DFT results

| Compound | Symmetry | System | Theory | Remark | Result |
|---|---|---|---|---|---|
| cadmium diphosphide | I4_122, #98 | Se_P center | HSE06 | - | transition level above valence band (+1/0) 1.35 eV; transition level below conduction band (+1/0) 0.02 eV |
| diopside-type MgCaGe2O6 | - | H_i center, growth conditions most conducive to defect formation | r2SCAN with HSE06 band edges | - | formation energy with Fermi level in mid gap 0.45 eV |
| Mg2SnGeP4 | I-4 | V on Sn's site | r2SCAN with HSE06 band edges | - | emission width at 300 K (hole capture at charge -1) 0.23 eV |
| MgO | Fm-3m | N on O's site next to interstitial H | HSE06 | shallow levels aren't counted | lowest stable charge -2 e |